Computed values

crystal	symmetry	case	theory	calculated bandgap [eV]
thiourea (thiocarbamide) phase VI	-	at 6 gigapascals	r2SCAN+rVV10	3.10
orthorhombic ordered Nb₂MoSi₁.₅Ge₀.₅	Imma	-	PBEsol	0.00